Calculated properties

dissociative electron ionisation of an isolated PN molecule into P⁺, neutral N and 2 outgoing electrons, parent molecule: phosphorus mononitride; r²SCAN-D4//ωB97X-D3(BJ) (remark: not checked against measurements); 0 K thermochemical limit for the reaction: 16.51 eV